Simulation summary

Within HSE06, the Sn_Mg defect in rock-salt MgO (remark: the host's gap may be too narrow) is found to have a transition level above valence band (+2/0) of 4.47 eV and a transition level below conduction band (+2/0) of 2.07 eV.

The In_Ge defect in zinc-blende Ge₀.₅Si₀.₅ (F4̄3m) was studied in r²SCAN with HSE06 band edges (remark: this method missed its lab check), where its transition level above valence band (0/-1) equals 0.14 eV and its transition level below conduction band (0/-1) equals 0.95 eV.

isolated Cl adatom on an unsupported hBN monolayer was studied in r²SCAN+rVV10 (remark: the carrier is lower when delocalised; such values missed their lab check), where its transition level above valence band (+1/0) equals -0.89 eV and its transition level relative to the vacuum level (+1/0) equals -6.93 eV.

free-standing monolayer phosphorene with an Ag adatom was studied in HSE06 (remark: such values missed their lab check), where its transition level above valence band (+1/0) equals 0.93 eV, its transition level below conduction band (+1/0) equals 0.66 eV and its transition level relative to the vacuum level (+1/0) equals -4.52 eV.

Within dielectric-dependent range-separated hybrid r²SCAN, free-standing 2H-WS₂ monolayer with an adsorbed Na atom (remark: a shallow level, mostly set by the cell's size; depends on the cell's size; such values missed their lab check) is found to have a transition level above valence band (+1/0) of 2.17 eV, a transition level below conduction band (+1/0) of 0.76 eV and a transition level relative to the vacuum level (+1/0) of -4.26 eV.

Within rev-vdW-DF2, manganese atom replacing hafnium in a free-standing 1T-HfS₂ monolayer (remark: such values missed their lab check) is found to have a transition level above valence band (+2/0) of -0.64 eV, a transition level below conduction band (+2/0) of 1.86 eV and a transition level relative to the vacuum level (+2/0) of -7.16 eV.

Within G₀W₀@r²SCAN + r²SCAN relaxation energies, the Alᵢ defect in cubic BAs (remark: a lower state may be missing; an unsure finite-size correction; not converged with the cell's size; not checked against measurements) is found to have a transition level above valence band (+3/+2) of 0.57 eV.

Within DD-r²SCAN, the Cᵢ defect in beta-Si₃N₄ (charge-state-specific ground-state geometry) (remark: not checked against measurements) is found to have a transition level above valence band (0/-1) of 3.09 eV, a pressure coefficient of the transition level's height above the valence band (0/-1) of -2 meV/GPa and a pressure coefficient of the transition level's depth below the conduction band (0/-1) of 16 meV/GPa.

Within HSE06, N on O's site in free-standing monolayer BiOCl (remark: one charge is never the lowest in HSE06 (negative U); such values missed their lab check) is found to have a transition level above valence band (0/-1) of 0.74 eV, a transition level below conduction band (0/-1) of 3.03 eV and a transition level relative to the vacuum level (0/-1) of -7.44 eV.

Within HISS, the Co_Hf defect in monoclinic HfO₂ (P2₁/c) (N↑ − N↓ equivalent to 5 μB at q = 0 and 4 μB at q = -1) (remark: the same atoms are lower as another defect; this method missed its lab check) is found to have a transition level above valence band (0/-1) of 1.39 eV and a transition level below conduction band (0/-1) of 5.18 eV.

Within DD-RSH-CAM, the C_O defect in cubic SrTiO₃ is found to have a transition level above valence band (+4/-2) of 3.27 eV and a transition level below conduction band (+4/-2) of 1.00 eV.

The As_Nb defect in ferroelectric LiNbO₃ (R3c) was studied in G₀W₀@r²SCAN + r²SCAN relaxation energies (remark: the host's gap is unsure; the carriers probably lie mostly on the host's atoms; not converged with the cell's size; not checked against measurements), where its transition level above valence band (0/-2) equals 3.83 eV.